Computed values

compound & space group & system & functional & remark & result \\
\hline
Al$_3$InAs$_4$ & P-43m & Pb substitutional on Al, 1 out of 12 & PBEsol & doubtful: it includes the strain energy of another functional's geometry & substitution energy 1.88 eV \\
ZnGeN2 & R3m & (11-20) surface, 4.8 Å film & PBEsol & - & E$_{surf}$ 1.50 J m-2 \\
V$_4$AgLuO$_{12}$ & P-1 & neutral O-site vacancy (site 6 of 6), 36-atom cell, μ$_i$ = μ$_i$(pure element) & r2SCAN & doubtful: it includes the strain energy of another functional's geometry & formation energy E$_f$ 3.87 eV \\
L21 AlFeCo$_2$ & - & Mn substitutional on Fe, 1 out of 8 & PBE & - & cell length a 5.698 Å; ⟨d⟩ from the doped site to its 8 NNs 2.488 Å; volumetric strain based on volume per atom -0.003 % \\
CdI2-type hafnium(IV) selenide & - & ultrathin sheet, 4 layers thick & PBE+D3(BJ) & - & ionisation energy 5.43 eV \\
NbWSi$_4$ & I4$_1$/amd & - & PW91 & - & mean density of states in a window of roughly ±0.4 eV centred on E$_F$ 0.270 states/eV per atom \\
GeSiO$_4$(110) slab & C222$_1$ & 15.0 Å slab & HSE06@PBE & - & calculated smallest direct gap 6.208 eV \\
TiZrHfN$_3$ & P3m1 & F substitutional on N (next to 3 Hf and 3 Zr), 1 out of 12 & r2SCAN & doubtful: it includes the strain energy of another functional's geometry & substitution energy 1.13 eV \\